First-principles data

Formula	Case	Theory	Remark	Result
amorphous InZnO_x (In/Zn = 5/1)	O atom (bonded to 4 In at 2.17 to 2.43 Å), quenched structure 6, no defects	HSE06 on r2SCAN geometries	such values missed their lab check; a learned potential made the glass	¹⁷O NMR quadrupolar coupling parameter C_Q 2.94 MHz
hafnon (hafnium(IV) silicate)	complex of Y replacing Hf and antisite Si on the Hf sublattice, charge -2, spin 1/2, about C1 symmetry, nucleus: O with 2 Si at 1.65 to 1.70 Å and 1 Y at 2.39 Å, 1.7 Å from the atom with the most spin	r2SCAN on HSE06 geometries	-	nuclear quadrupole coupling constant of ¹⁷O -5.62 MHz; Voronoi atomic spin population ρ 0.042 electrons
amorphous GeSe	reaction Ge-Ge + H2O → Ge-OH + H-Ge of one molecule with one Ge-Ge bond, at one 2.47 Å bond picked as typical, with the attacked Ge bonded to 2 Se and 2 Ge, and the leaving Ge to 2 Se and 2 Ge at angles of 91°, 102° and 151° to the bond	PBE0-D3(BJ) on r2SCAN+rVV10 geometries	barely checked against measurements; a learned potential made the glass; probably about 0.2 eV too low, to judge by coupled cluster on molecules	barrier height ΔE‡ relative to the infinitely separated molecule and glass 2.03 eV; activation energy relative to the molecule's lowest-energy state next to the bond 2.51 eV
substrate-free ZrO<sub>2</sub> film with a thickness of 6 cation layers, cut parallel to the (010) plane of the polar Pca21 crystal	polar axis c, 2×1 cell, bare, doped with 2 N for O and 1 O vacancy per 54 Å² cell, dopants in the outermost cation layer	one-shot HSE06 on r2SCAN+rVV10 orbitals and geometries	the same calculation in r2SCAN+rVV10 missed its lab check; includes a rearrangement of a face with the dopants in the middle	segregation energy E<sub>seg</sub> relative to the slab center (negative = favorable) -0.041 eV per N
lone Mn adatom on Mo(110) with 0.5 ML of O preadsorbed at threefold hollows in a (2×1) pattern	with any surface reaction taken into account	RPBE	the same calculation in r2SCAN+rVV10 missed its lab check; it reacts with the surface, and a lower structure may well be missing	E<sub>b</sub> = E<sub>slab</sub> + E<sub>atom</sub> − E<sub>slab</sub>+atom 2.06 eV
interstitial H near the interface of SiO2 on relaxed Si0.5Ge0.5(001)	1.0 Å past interface 2 into the amorphous SiO<sub>2</sub>, for q = +1 bound to 1 Ge + 1 Si, for q = -1 bound to 1 Si	HISS	one site in one model; the same calculation in HSE06 missed its lab check	U_eff (q = 0) 0.10 eV
Ge dangling bond back-bonded to two Ge and one O near the Al<sub>2</sub>O<sub>3</sub>/Ge(001) interface	0.3 Å into the Ge from interface 2, the lower (001) face of Ge against Al2O3, total charge 0, reaction: Ge-H + H′2 → Ge-H′ + HH′	RPBE + transition-state theory with a kT/h prefactor	one path at one site in one model; more than one step, with one saddle converged; not checked against measurements	order of magnitude, log10(k/s⁻¹), of the forward rate with zero-point vibrational energy correction at 125 °C -6.1; order of magnitude, log10(k/s⁻¹), of the forward rate with zero-point vibrational energy correction at 400 °C 1.9; log10 of the ZPE-corrected reverse rate constant in s⁻¹ at 125 °C -6.1; log10 of the ZPE-corrected reverse rate constant in s⁻¹ at 400 °C 1.9
bare monoclinic HfO2(-111)	gain peak (mostly the antisymmetric deformation of CH3 bonded to N; the lower in wavenumber of 2 such) in the infrared difference spectrum (after less before, reacting groups only, field normal to the surface, 20 cm-1 line width) of the step SiMe2(NMe2)2 → SiMe2(NMe2)* + NMe2*, 1.3 nm² cell	r2SCAN+rVV10	not checked against measurements; the product may have lower forms	increase in I<sub>IR</sub> per cell, reported as one line of the same peak amplitude 4.1 km/mol